First-principles data

compound; case; theory; remark; (2+/0) CTL below the CBM [eV]; (2+/0) CTL above the VBM [eV]
+2 charge state of the peroxide created when holes self-trap in amorphous InGaZnO4 with its density lowered to 5.24 g/cm³; located within a few Å of an O atom contributing to the VBM, whose bonds were originally 1.88 Å to Ga, 1.90 Å to Zn and 2.06 Å to In; DFT (r2SCAN); "a learned potential made the glass; not checked against measurements, and a related check on crystals missed; one site in one model; the holes would rather be in the valence band"; 1.44; -0.19